DFT results

HSE06 on r2SCAN geometries predicts that a Ga atom (neighbours O at 1.86, 1.90 and 1.90 Å; H at 1.55 Å; nearest metal Ga at 2.77 Å; 1.55 Å from the defect) at interstitial H (charge -1; as H on metal; nearest metals Ga at 1.5 Å, Zn at 2.4 Å, Ga at 2.5 Å, Ga at 2.9 Å and Ga at 3.3 Å) in Ga-Zn-O in the amorphous phase (Ga:Zn at. ratio 2:1) (remark: such values missed their lab check; a learned potential made the glass; usually not the lowest form at this charge) has a ⁷¹Ga NMR quadrupolar coupling parameter C_Q of -27.5 MHz and an electric-field-gradient (EFG) asymmetry η of 0.40. r²SCAN predicts that a Ga atom (bonded to 4 O at 1.84 to 1.91 Å) (the higher in coupling of 2 such) in Ga-Zn-O in the amorphous phase (Ga:Zn at. ratio 1:1) (defect-free, quenched sample 8) (remark: such values missed their lab check; a learned potential made the glass) has a ⁷¹Ga NMR quadrupolar coupling parameter C_Q of 10.3 MHz and an electric-field-gradient (EFG) asymmetry η of 0.43. HSE06 on r2SCAN geometries gives a Ga atom (bonded to 4 O; 3.05 Å from the defect) at two interstitial H from a split H2 (charge 0; as one H on metal and a hydroxyl; the metals nearest to either H are Ga at 1.6 Å, Ga at 2.4 Å, Ga at 2.5 Å, Zn at 2.8 Å and Ga at 3.0 Å) in Ga-Zn-O in the amorphous phase (Ga:Zn at. ratio 5:1) (remark: such values missed their lab check; a learned potential made the glass) a ⁷¹Ga NMR quadrupolar coupling parameter C_Q of 14.2 MHz. r²SCAN predicts that a Ga atom (bonded to 5 O; 3.86 Å from the defect) at interstitial H (charge +1; as a hydroxyl; nearest metals Zn at 2.4 Å, Ga at 2.6 Å, In at 2.7 Å, Ga at 2.9 Å and Ga at 3.3 Å) in a-InGaZnO (In:Ga:Zn = 1:4:1) (remark: such values missed their lab check; a learned potential made the glass) has a ⁷¹Ga NMR quadrupolar coupling parameter C_Q of -25.9 MHz and an electric-field-gradient (EFG) asymmetry η of 0.80. LAK on r2SCAN geometries predicts that a Ga atom (bonded to 4 O; 2.62 Å from the defect) at interstitial H (charge +1; as a hydroxyl; nearest metals Ga at 2.4 Å, Zn at 2.4 Å, Zn at 2.5 Å, Ga at 2.6 Å and Zn at 2.7 Å) in Ga-Zn-O in the amorphous phase (Ga:Zn at. ratio 1:5) (remark: such values missed their lab check; a learned potential made the glass) has a ⁷¹Ga NMR quadrupolar coupling parameter C_Q of 9.8 MHz. HSE06 on r2SCAN geometries predicts that a Ga atom (bonded to 5 O; 2.52 Å from the defect) at interstitial H (charge +1; as a hydroxyl; nearest metals In at 2.5 Å, Ga at 2.5 Å, Ga at 2.7 Å, Ga at 3.1 Å and Ga at 3.1 Å) in In-Ga-O in the amorphous phase (In:Ga at. ratio 1:1) (remark: such values missed their lab check; a learned potential made the glass; includes a lasting rearrangement of the glass) has a ⁷¹Ga NMR quadrupolar coupling parameter C_Q of -13.8 MHz. LAK on r2SCAN geometries predicts that a Ga atom (bonded to 4 O; 3.53 Å from the defect) at an O vacancy with one H 2.4 Å away (charge -1; as H on metal; the missing O was bonded to 3 In and 1 Ga; the metals nearest to the vacant site are Ga at 1.4 Å, In at 1.9 Å, In at 2.1 Å, In at 2.5 Å and Ga at 3.4 Å) in InGaZnO<sub>4</sub> in the amorphous state (remark: such values missed their lab check; a learned potential made the glass; it may ionize in a larger cell; metals trap two of the electrons, and in HSE06 such forms are almost never as stable as charge +1) has a ⁷¹Ga NMR quadrupolar coupling parameter C_Q of 24.4 MHz. LAK on r2SCAN geometries predicts that a Ga atom (bonded to 5 O; 3.47 Å from the defect) at interstitial H (charge +1; as a hydroxyl; nearest metals Zn at 2.3 Å, Zn at 2.5 Å, Zn at 2.5 Å, Zn at 2.6 Å and Ga at 2.8 Å) in a-InGaZnO (In:Ga:Zn = 2:1:3) (remark: such values missed their lab check; a learned potential made the glass) has a ⁷¹Ga NMR quadrupolar coupling parameter C_Q of 19.1 MHz. r²SCAN gives a Ga atom (bonded to 4 O at 1.82 to 1.93 Å) in In-Ga-O in the amorphous phase (In:Ga at. ratio 2:1) (defect-free, quenched sample 4) (remark: such values missed their lab check; a learned potential made the glass) a ⁷¹Ga NMR quadrupolar coupling parameter C_Q of -17.9 MHz and an electric-field-gradient (EFG) asymmetry η of 0.41. HSE06 on r2SCAN geometries predicts that a Ga atom (bonded to 4 O at 1.81 to 1.92 Å) in a-InGaZnO (In:Ga:Zn = 2:3:1) (defect-free, quenched sample 7) (remark: such values missed their lab check; a learned potential made the glass) has a ⁷¹Ga NMR quadrupolar coupling parameter C_Q of 16.4 MHz. LAK on r2SCAN geometries gives a Ga atom (bonded to 4 O; to 5 O without the defect; 2.06 Å from the defect) at an O vacancy (charge +2; the missing O was bonded to 3 Ga; nearest metals Ga at 2.1 Å, Ga at 2.4 Å, Ga at 3.0 Å, Ga at 3.1 Å and Ga at 3.6 Å) in amorphous In-Ga oxide (In:Ga = 1:5) (remark: such values missed their lab check; a learned potential made the glass; includes a lasting rearrangement of the glass) a ⁷¹Ga NMR quadrupolar coupling parameter C_Q of -24.9 MHz. r²SCAN predicts that a Ga atom (bonded to 5 O; 3.49 Å from the defect) at interstitial H (charge +1; as a hydroxyl; nearest metals Ga at 2.5 Å, Ga at 2.5 Å, Ga at 2.7 Å, Ga at 2.9 Å and Ga at 3.1 Å) in amorphous Ga2O3 (remark: such values missed their lab check; a learned potential made the glass; the sign means little, as η is near 1) has a ⁷¹Ga NMR quadrupolar coupling parameter C_Q of 19.1 MHz and an electric-field-gradient (EFG) asymmetry η of 0.99. HSE06 on r2SCAN geometries gives a Ga atom (bonded to 5 O at 1.84 to 2.10 Å) in In-Ga-O in the amorphous phase (In:Ga at. ratio 1:2) (defect-free, quenched sample 4) (remark: such values missed their lab check; a learned potential made the glass) a ⁷¹Ga NMR quadrupolar coupling parameter C_Q of 17.5 MHz. HSE06 on r2SCAN geometries gives a Ga atom (bonded to 4 O; 2.85 Å from the defect) at interstitial H (charge +1; as a hydroxyl; nearest metals Ga at 2.4 Å, Zn at 2.5 Å, Zn at 2.6 Å, Zn at 2.8 Å and Ga at 2.9 Å) in Ga-Zn-O in the amorphous phase (Ga:Zn at. ratio 1:2) (remark: such values missed their lab check; a learned potential made the glass; includes a lasting rearrangement of the glass) a ⁷¹Ga NMR quadrupolar coupling parameter C_Q of 10.2 MHz. HSE06 on r2SCAN geometries predicts that a Ga atom (bonded to 4 O; to 5 O without the defect; 3.55 Å from the defect) at an O vacancy (charge +2; the missing O was bonded to 2 In and 1 Zn; nearest metals In at 1.7 Å, In at 2.4 Å, Zn at 2.8 Å, Ga at 3.1 Å and Zn at 3.5 Å) in a-InGaZnO (In:Ga:Zn = 2:1:2) (remark: such values missed their lab check; a learned potential made the glass) has a ⁷¹Ga NMR quadrupolar coupling parameter C_Q of -17.3 MHz. LAK on r2SCAN geometries predicts that a Ga atom (with a share of the trapped electrons; neighbours O at 1.88, 1.89 and 1.92 Å; nearest metal Zn at 2.35 Å; 3.81 Å from the defect) at interstitial H (charge -1; as a hydroxyl; nearest metals Ga at 2.2 Å, Zn at 2.4 Å, Zn at 2.5 Å, Ga at 2.5 Å and Zn at 2.6 Å) in a-InGaZnO (In:Ga:Zn = 1:2:1) (remark: such values missed their lab check; a learned potential made the glass; metals trap two of the electrons, and in HSE06 such forms are almost never as stable as charge +1; includes a lasting rearrangement of the glass) has a ⁷¹Ga NMR quadrupolar coupling parameter C_Q of -21.9 MHz and an electric-field-gradient (EFG) asymmetry η of 0.46.